DFT results

* (10$\bar{1}$0) Cu1 Sc1 Si1 surface (P$\bar{6}$2m, hexagonal), 11.0-Å-thick slab: GGA-PBEsol surface energy 2.0 J/m²
* (10$\bar{1}$0) Fe1 Mo2 O8 Rb1 surface (P$\bar{3}$m1, trigonal), 9.7-Å-thick slab: DFT-LDA electron affinity 4.8 eV
* ordered ZnS$_{0.25}$Se$_{0.25}$Te$_{0.5}$ (P$\bar{4}$2m, tetragonal), neutral tellurium-on-sulfur antisite (Te$_{\mathrm{S}}$), 32-site supercell, all Δμ = 0 relative to the elemental phases: r2SCAN meta-GGA formation energy 0.6 eV
* ordered Si$_{0.5}$Ge$_{0.5}$ (P$\bar{3}$m1, trigonal), neutral silicon-on-germanium antisite (Si$_{\mathrm{Ge}}$), silicon-rich, 36 atoms/cell: r2SCAN meta-GGA (remark: doubtful: it includes the strain energy of another functional's geometry) formation energy 0.1 eV